Calculations on AlCuRhNi (space group Pmm2) with RPBE (remark: doubtful: it includes the strain energy of another functional's geometry) yield a mixing enthalpy with respect to Pmm2 Ni2CuAl and Pmm2 Rh2CuAl of 31.55 meV atom⁻¹.